Calculated properties

Calculations on solid C3H12BN (SMILES [BH3-][NH2+]CCC) (molecular crystal, space group P21/c, Z = 4 in the primitive cell) with rev-vdW-DF2 (remark: this method missed its lab check on differences between like compounds; this functional's sublimation energies depend on the pseudopotentials) yield an electronic energy change on sublimation (no vibrational terms) of 100.5 kJ mol⁻¹, a subl. enthalpy (298 K) of 95.8 kJ mol⁻¹, a ΔE (crystal → unrelaxed gas-phase molecules) of 103.6 kJ mol⁻¹ and a negative of the monomer deformation energy in the crystal (−E_def) of -3.1 kJ mol⁻¹. With harmonic transition-state theory on r2SCAN+rVV10//rev-vdW-DF2, we obtain for *Al(CH3)3 decomposition to *Al(CH3)2 + *CH3 over the Al-terminated (110) facet of Al3Ta already covered by 5.7 I adatoms per nm² (A = 1.4 nm²) (remark: the same calculation in rev-vdW-DF2 missed its lab check on clean surfaces' barriers; any barrier to entering the layer is left out; only an estimate, as no saddle converged) a log10 of the reactive sticking coefficient at 300 °C, neglecting site blocking by the layer of -3.5. Calculations on interstitial K complexed with Ge incorporated on the Si sublattice in α-quartz SiO2 (charge 0, spin 1/2, about C1 symmetry, nucleus: K with 8 O at 2.43 to 2.88 Å, part of the defect, 3.09 Å from the atom with the most spin) with PBEsol on HSE06 geometries (remark: this charge is never the stable one) yield a ³⁹K nuclear quadrupole coupling constant (NQCC), eQV_zz/h of -4.66 MHz and an integrated spin magnetization in the atom's Voronoi volume of 0.002 electrons. With DFT (r2SCAN), we obtain for interstitial oxygen near the interface between HfSiO4 and Si(001) (0.5 Å into the Si from interface 2, the lower (001) face of Si against HfSiO4, bonded to 3 Si at charge +2, bonded to 2 Si at charge -2, Fermi level at the VBM of Si, against O2 molecules) (remark: one site in one model; its rebonding leaves an atom further out short of a bond; not checked against measurements) a defect formation energy in charge state -1 of -0.65 eV and a defect formation energy in charge state -2 of 0.11 eV. With r2SCAN+rVV10, we obtain for the band of the rock of CH3 bonded to O (mixed with the O-C stretch of CH3 bonded to O; 7 modes per cell) at the reacting site after the step Si-H* + Hf(OMe)4 → Si-Hf(OMe)3* + MeOH on hydrogen-terminated silicon (100)-(2×1) with one hydrogen atom at each end of every dimer (simulation cell of 1.2 nm²) (remark: not checked against measurements; the product may have lower forms) an IIR per cell (E ⊥ surface) of 8.3 km/mol. With r2SCAN on HSE06 geometries, we obtain for interstitial H next to interstitial H in ZrSiO4 (I41/amd) (charge -1, spin 1/2, about C1 symmetry, nucleus: O with 1 Si at 1.61 Å and 2 Zr at 2.18 to 2.27 Å, 2.27 Å from the atom with the most spin) (remark: this charge is never the stable one; in a test radical the isotropic part was over 25% off the all-electron value) a ¹⁷O isotropic hyperfine coupling constant of -0.06 MHz and an anisotropic ¹⁷O hyperfine coupling constant b (A∥ = a + 2b) of -1.77 MHz. Calculations on a surface Al atom (bonded to 3 N, and to C of the adsorbate; 0.1 Å above the adsorbate-free surface's top heavy atom) beside intact adsorbed AlEt3 on clean AlN(10-10) (surface coverage 1.08 nm⁻²) with r2SCAN on r2SCAN+rVV10 geometries (remark: partly dissociated, with a bond stretched by over 18%; at best metastable, as a reacted form is lower) yield a ground-state partial charge on Al from Bader analysis of 2.39 e and an atoms-in-molecules (AIM) charge on Al with the core vacancy present and its charge counted of 2.59 e. With HSE06 on r2SCAN geometries, we obtain for an In atom (bonded to 5 O; 3.04 Å from the defect) at interstitial H (charge -1; as a hydroxyl; nearest metals Zn at 2.4 Å, In at 2.5 Å, Zn at 2.6 Å, Zn at 3.0 Å and In at 3.0 Å) in In-Ga-Zn oxide (amorphous, 2:1:2 metal atomic ratio) (remark: such values missed their lab check, which had only other elements; a learned potential made the glass; it may ionize in a larger cell; metals trap two of the electrons, and in HSE06 such forms are almost never as stable as charge +1; includes a lasting rearrangement of the glass) a C_Q (e²qQ/h) of ¹¹⁵In of 202 MHz. Calculations on Cd incorporated on the Ga sublattice complexed with Ca incorporated on the Ga sublattice in GaN (M_tot = 0 μ_B at q = 0, M_tot = 1 μ_B at q = -1) with HISS (remark: the spin is unsure; may be a broken-symmetry spin state; the carrier's state changes on the way, so the curve is extrapolated; from an extrapolated curve; such barriers missed their lab check, and real ones can be far lower) yield a classical thermal barrier for electron capture from the 1D configuration-coordinate model, starting charge state 0 of 2.06 eV. Calculations on the vapor-phase conversion of SiHBr3 and AlH3 into SiH2Br2 and AlH2Br by exchange of ligands with ωB97X-D3(BJ) yield a Si-H bond length in the first product (bond formed by the reaction) of 1.47 angstrom, a MBO(Si–H) for the new bond in the first product of 0.95, a Hirshfeld charge q(Si) in the first product of 0.30 e, a d(Al–Br) of the new bond in the second product of 2.25 angstrom, a MBO(Al–Br) for the new bond in the second product of 1.18 and a Hirshfeld charge on Al in the second product of 0.49 e. Calculations on an As vacancy complexed with C incorporated on the As sublattice in GaAs (M_tot = 0 μ_B at q = +2, M_tot = 1 μ_B at q = +1) with DD-r2SCAN (remark: one charge is never the lowest (negative U)) yield a (2+/+) defect level above the top of the valence band of 0.42 eV and a (2+/+) defect level below the bottom of the conduction band of 0.93 eV. Calculations on Mn on Mg's site in MgO (Fm-3m) (charge +2, spin 3/2, about Oh symmetry, nucleus: O with 6 Mg at 2.09 to 2.12 Å, 3.62 Å from the atom with the most spin, mean of 8 alike) with DD-PBE0 on HSE06 geometries yield a ¹⁷O isotropic hyperfine coupling constant of -0.28 MHz, an anisotropic ¹⁷O hyperfine coupling constant b (A∥ = a + 2b) of -0.24 MHz, an oxygen-17 quadrupole coupling constant (QCC) of -0.03 MHz and an integrated spin magnetization in the atom's Voronoi volume of 0.001 electrons. With HISS, we obtain for interstitial carbon near the interfaces of SiO2 with the two polar faces of 4H-SiC (model 3) (1.3 Å into the amorphous SiO2 from interface 1, the Si face, (0001), of 4H-SiC against SiO2, bonded to 1 O + 1 Si at charge +2, bonded to 1 O + 2 Si at charge -2, Fermi level at the VBM of 4H-SiC, against graphite) (remark: one site in one model; includes a wider rearrangement of the stack; not checked against measurements) a defect formation energy in charge state +2 of 2.99 eV, a defect formation energy in charge state +1 of 3.17 eV, a defect formation energy in charge state 0 of 3.76 eV, a defect formation energy in charge state -1 of 6.99 eV and a defect formation energy in charge state -2 of 10.93 eV. With HISS, we obtain for nitrogen vacancy near the Al2O3/GaN(0001) interface (at a depth of 4.1 Å in GaN, measured from interface 1 between its Ga face (0001) and Al2O3) (remark: one site in one model; a metastable level in HSE06; the same calculation in HSE06 missed its lab check) an energy of the +3/+2 transition level relative to the valence-band edge of GaN of 0.92 eV and an energy of the +2/+1 transition level relative to the valence-band edge of GaN of 0.87 eV. With RPBE//r2SCAN+rVV10, we obtain for the reaction 1/2 O2(g) → O(surface) on rhodium (111) surface, bare before adsorption, with 12.1 × 10¹⁴ O atoms/cm² adsorbed (cell area 0.75 nm²) (remark: r2SCAN+rVV10 missed its lab check; a rebuilt layer, which a real surface needn't reach; r2SCAN+rVV10's magnetism here may be an artefact) an integral reaction energy at this coverage, averaged from zero coverage of -1.12 eV and a mean energy of reaction for raising the coverage from 8.0 per nm² to this value of -0.59 eV. Calculations on a bilayer of α-In2Se3-type Ga2Te3 (fourfold side down) on α-In2Se3-type Ga2Te3 (fourfold side up) in AcBbA BaAcB stacking (stacking notation starts at the bottom, capitals mark anions) with HSE06 on r2SCAN+rVV10 geometries (remark: not checked against measurements; a layer's own planes slip at some shifts, so it may keep its form only by symmetry) yield a theoretical energy gap of 0.70 eV. Calculations on Ir impurity in cubic AlRh (Pm-3m) (rich limits from the elemental reference phases or the onset of spontaneous vacancy formation, neglecting secondary compound phases) with DFT (r2SCAN) (remark: this method missed its lab check; this route is in doubt) yield an equilibrium activation energy Q for diffusion via Al vacancies in the Rh-rich limit, measured from its lowest-energy site of 3.33 eV and an Al-rich equilibrium activation enthalpy of diffusion via V_Al, with its most stable site as the zero of energy of 8.68 eV. With DFT (r2SCAN), we obtain for Zr incorporated on the Hf sublattice complexed with N incorporated on the O sublattice in orthorhombic HfO2 (Pca21) (charge +3, at a 3-fold site of O, C1 symmetry, local vibrational mode: the 2nd highest of 2, mainly a stretch of O-N) (remark: may lie within the host's longitudinal optical band) a fraction of the mode's kinetic energy localized on the defect's N atom of 0.62 and a fractional contribution to the kinetic energy of the mode from one oxygen atom located 1.46 Å from the defect nitrogen of 0.27. With RPBE, we obtain for one Sb atom adsorbed on the (111) face of TiN terminated by NH in place of every atom of the next N plane (remark: the same calculation in r2SCAN+rVV10 missed its lab check on barriers; it may desorb before it hops; it has partly or wholly broken a bond of the surface; an idealized termination) a ΔE_hop, easy direction of 0.793 eV. Calculations on the dissociation of adsorbed AlCl4 into adsorbed AlCl3 and Cl on the Al/Ru-terminated RuAl(110) surface with r2SCAN+rVV10//rev-vdW-DF2 (remark: this method puts whole depositions too far uphill; the slab's lower magnetic state isn't used) yield a surface reaction energy ΔE, each adsorbate in its own cell of -0.67 eV. With DFT (r2SCAN), we obtain for an O atom (bonded to 1 Ga and 2 Zn; 2.95 Å from the defect) at an O vacancy holding two H (charge +2; as one H on metal and a hydroxyl; the missing O was bonded to 2 In, 1 Ga and 1 Zn; nearest metals In at 2.2 Å, Zn at 2.2 Å, In at 2.3 Å, Ga at 2.3 Å and In at 3.4 Å) in amorphous In-Ga-Zn oxide (In:Ga:Zn = 5:1:3) (remark: not checked against measurements; a learned potential made the glass; without the cell's charged background, about 0.2 eV higher per unit of positive charge; with the core hole its sign may differ) an O 1s binding energy shift in the initial-state approximation, relative to the O mean in the pristine film of -0.19 eV and an initial-state oxygen 1s core-electron binding energy minus that of the same atom without the defect of 0.28 eV. Calculations on the reactant complex of the gas-phase oxidative addition MoHCp(CO)2 + CH3CH2I → MoH(C2H5)CpI(CO)2 (singlet spin state) with PW6B95-D3(BJ)//ωB97X-D3(BJ) (remark: not checked against measurements) yield a ΔH(298 K) relative to separated reactants of -105.1 kJ mol⁻¹. With ωB97M-V/SMD//B3LYP-D4, we obtain for the aqueous cleavage of the Si-O bond of Si(OH)3-OSO2OH (a cluster model of SiO2 in sulfuric acid) by OH⁻ with N(CH3)4⁺ (3 further explicit waters, etchant at 1 mol/L, its parts already together, associative path) (remark: this method missed its lab check; rough, as its top isn't a saddle) a ΔG‡ at 25 °C (maximum rise in G from the reactants or any prior minimum) of 42.9 kJ mol⁻¹ and a log10 of the Eyring rate constant per bond (s⁻¹) at 25 °C and 1 M preassociated etchant of 5.3. With HSE06-D3(BJ)//r2SCAN+rVV10 with a CCSD(T) cluster correction, we obtain for the etch step (*Ge)2(*SiH)Ge• + CH3Cl(g) → (*Ge)2(*SiH)GeCl + CH3(g) (the dangling bond taking Cl from CH3Cl) on Si0.5Ge0.5(100)-(2×1), with one H on each dimer atom (1.22 nm² cell) (remark: this method missed its lab check on barriers; one random arrangement of the alloy; semilocal DFT tends to lower or remove radicals' barriers) a forward barrier from the adsorbed state of 0.79 eV, an energy of the transition state with respect to the infinitely separated reactants of 0.52 eV, a transition-state energy relative to the adsorbed products of 0.64 eV and a max(E_later − E_earlier) over all pairs of states on the reaction pathway, desorption included of 0.79 eV.